Ba3CaAg4Se2Te2F4 (space group I4mm, tetragonal) / hybrid DFT (HSE06) / calculated band gap: 1.9 eV
STO (SrTiO3) (space group I4/m, tetragonal) / MACE-MPA-0 (machine-learned potential) / formation energy: -3.2 eV/atom; vs measured: SrTiO3 (Pm-3m): formation enthalpy = -400.9 kcal/mol (298 K)